Simulation summary

With r²SCAN+rVV10, we obtain for TiO<sub>2</sub> (rutile) (P42/mnm structure, (001) layer retaining 50% of its full misfit strain on RhO<sub>2</sub>) (remark: not checked against measurements) a share of O in the valence band edge of 0.98 and a share of Ti in the conduction band edge of 0.97. With ωB97M-V/SMD//B3LYP-D4, we obtain for the reaction of HF with Si(OH)<sub>3</sub>(CH<sub>2</sub>Cl) in water to give CH<sub>3</sub>Cl and SiF(OH)<sub>3</sub> (solutes in molecular (undissociated) form, 1 M in pure water, implicit solvation only) (remark: checked against only a few measurements; the continuum hydrates HF too weakly) a Gibbs energy of reaction at 25 °C of -146.3 kJ/mol and an electronic energy of reaction of -140.7 kJ/mol. With r²SCAN+rVV10, we obtain for the reaction O-[C4H12NSi]* + Hf(NEtMe)4 → O-Hf(NEtMe)3* + [C4H12NSi]NEtMe (Hf(NEtMe)4 = tetrakis(ethylmethylamido)hafnium) at a full inhibitor layer of bis(dimethylamino)dimethylsilane (bound by SiMe2(NMe2)2 + H* → SiC4H12N* + C2H7N; 2.1 per nm²), less one molecule per cell, on amorphous SiO<sub>2</sub> surface bearing 4.1 OH groups per nm² (1.45 nm² supercell) (remark: not checked against measurements; one patch of a glass that a learned potential made; the reference layer relaxed to a lower form; the slab has a lower form) a transition-state energy (relative to the separated reactants) of 1.04 eV, an activation barrier (from the adsorbed state) of 1.93 eV, a reaction energy (from the separated reactants to the adsorbed products) of -0.66 eV and a reaction energy (from the separated reactants to the separated products) of 0.00 eV. With HSE06, we obtain for interstitial vanadium in Si (total magnetic moment 4 μB for q = +1 and 5 μB for q = 0) (remark: the spin is unsure; this level is far from its measurements) a mass-weighted displacement ΔQ between the charge states (+1/0) of 0.52 amu^½ Å and a largest displacement of an atom between the charge states (+1/0) of 0.03 Å. With a collision-limit estimate on PBE0-D3(BJ), we obtain for the gas-phase reaction CoI → Co + I (remark: not checked against measurements; spin-orbit coupling is treated only roughly) a log10 of an upper bound on the high-pressure rate constant in s⁻¹ (200 °C) of -12.5, a log10 of an upper bound on the high-pressure rate constant in s⁻¹ (300 °C) of -7.7 and a log10 of an upper bound on the high-pressure rate constant in s⁻¹ (400 °C) of -4.4. Calculations on the gas-phase protolysis Cu(acac)2 + HI → Cu(acac)I + Hacac (Hacac: acetylacetone (enol), acac: acetylacetonate) with ωB97X-D3(BJ) yield a reaction entropy at 298 K and 1 bar of 46.8 J/(mol K) and a zero-point contribution to the reaction enthalpy of 13.7 kJ/mol. With r²SCAN+rVV10, we obtain for the reaction Hf-O + H2O → Hf-OH + H-O of one molecule with one Hf-O bond in glassy HfAl<sub>2</sub>O<sub>5</sub> (at one 2.23 Å bond picked as typical, with the attacked Hf bonded to 5 O, and the leaving O to 1 Al and 2 Hf at angles of 100° and 140° to the bond, in the product) (remark: a learned potential made the glass; other bonds change too; the molecule falls apart with no barrier) a distance from the attacked Hf to the leaving O of 3.52 Å, a distance from the attacked Hf to the molecule's O of 2.04 Å, a distance from the molecule's O to the transferred H of 1.58 Å and a distance from the leaving O to the transferred H of 0.99 Å. With PBEsol on HSE06 geometries, we obtain for interstitial C (charge +2; 3.9 Å into the amorphous SiO2 from the interface; nearest its centre are C at 0.0 Å, O at 1.2 Å and O at 1.4 Å) in a stack of 4H-SiC(11-20)/SiO<sub>2</sub> interface structure (remark: atoms' shifts narrowly missed their lab check; one small model of the interface; includes a wider rearrangement of the stack; not converged with the cell's size) an initial-state O 1s binding-energy shift caused by the defect (one atom 3.0 Å from the defect's centre, the lower in value of 2 sorts there) of 0.24 eV, an initial-state O 1s binding-energy shift caused by the defect (one atom 3.0 Å from the defect's centre, the higher in value of 2 sorts there) of 0.56 eV, an initial-state O 1s binding-energy shift caused by the defect (one atom 3.1 Å from the defect's centre) of 0.38 eV, an initial-state O 1s binding-energy shift caused by the defect (one atom 3.6 Å from the defect's centre) of 0.10 eV, an initial-state Si 2p binding-energy shift caused by the defect (one atom 3.6 Å from the defect's centre) of 0.16 eV and an initial-state Si 2p binding-energy shift caused by the defect (one atom 3.7 Å from the defect's centre) of 0.16 eV. Calculations on [MnCl(H<sub>2</sub>O)<sub>5</sub>]⁺ in aqueous solution (total spin 5/2 in an octahedral environment) with B3LYP-D4/C-PCM with 12 explicit outer waters yield a mean bond length from Mn to Cl of 2.483 Å, a mean bond length from Mn to water of 2.252 Å, a number of hydrogen bonds donated to the outer waters of 9 and a number of hydrogen bonds accepted from the outer waters of 4. With rev-vdW-DF2, we obtain for the reaction Al(CH2CHCH2)(N(CH3)2)2* → Al(CH2CHCH2)(N(CH3)2)* + N(CH3)2* on Al/Rh-terminated RhAl(110) (remark: this method missed its lab check) an activation barrier from the adsorbed reactant of 0.90 eV and an energy of the transition state relative to the gas-phase reactant of -2.31 eV. Calculations on an O atom (bonded to 3 In at 2.07 to 2.13 Å) (the higher in coupling of 2 such) in non-crystalline In<sub>2</sub>O<sub>3</sub> (non-defective cell, melt-quench realization 2) with r²SCAN with semicore states (remark: such values missed their lab check; a learned potential made the glass) yield a quadrupole coupling C_Q of ¹⁷O of 5.72 MHz. Calculations on *CH<sub>3</sub>C(CH<sub>2</sub>)CH<sub>3</sub> → *CH<sub>3</sub>C(CH)CH<sub>3</sub> + *H on TaSi<sub>2</sub>(10-12) (Si-terminated) with RPBE//rev-vdW-DF2 (remark: the reactant is unbound in this method, so this means little) yield an activation barrier from the adsorbed reactant of 0.74 eV. With rev-vdW-DF2//r²SCAN+rVV10, we obtain for the reaction SiH2Cl* → SiH* + HCl(g) (elimination from an adsorbed fragment; the group's Cl leaves with one of its own H atoms) at the two atoms of one dimer (Ge-SiH2Cl and Ge-H) on otherwise H-saturated Ge(001)(2×1) (2.56 nm² surface cell) (remark: not checked against measurements) a reaction energy (to the separated products) of 2.54 eV, a reaction energy (to the adsorbed products, before desorption) of 2.30 eV and a desorption energy of the gaseous product of 0.24 eV. With r²SCAN+rVV10//rev-vdW-DF2, we obtain for the reaction Ni(CH3CH(CH2)CH3)Cl* → Ni(CH3C(CH2)CH3)Cl* + H* on Al/Ni-terminated NiAl(110) (remark: the same calculation in rev-vdW-DF2 missed its lab check; the barrier may be too low, as DFT didn't follow the whole path) an activation barrier from the adsorbed reactant of 0.43 eV. Calculations on an O atom (neighbours Ga at 1.81 Å (which has 4 O), Ga at 1.82 Å (4 O), Zn at 2.00 Å (4 O); 2.37 Å from the defect) at an O vacancy (charge +2; the missing O was bonded to 1 In, 1 Ga and 1 Zn; nearest metals Zn at 2.0 Å, In at 2.3 Å, Ga at 2.5 Å, Zn at 3.1 Å and In at 3.3 Å) in amorphous InGaZnO4 (cooled at 270 K/ps) (1 eV broadening, energy scale calibrated to ZnO's measured peak) with r²SCAN with half a core hole (remark: not checked against measurements; a learned potential made the glass) yield a peak cross-section of the O K-edge absorption (1st of 2 peaks) of 1.41 Mb and a peak cross-section of the O K-edge absorption (2nd of 2 peaks) of 0.79 Mb. Calculations on the gas-phase reaction Al(NEtMe)3 → AlH(NEtMe)2 + MeN=CHMe with PBE0-D3(BJ) yield a magnitude of the transition state's imaginary frequency of 575 cm-1, a C-H distance in the transition state (breaking bond) of 1.736 Å, a Al-N distance in the transition state (breaking bond) of 1.960 Å and a Al-H distance in the transition state (forming bond) of 1.719 Å.